| formula | symmetry | functional | energy of mixing from ZrTiSe4 and ZrTiS4 in the P2/m structure [meV/atom] |
|---|---|---|---|
| ordered Zr₀.₅Ti₀.₅Se₁.₂₅S₀.₇₅ | Cm | r2SCAN+D3(BJ) | -4.153 |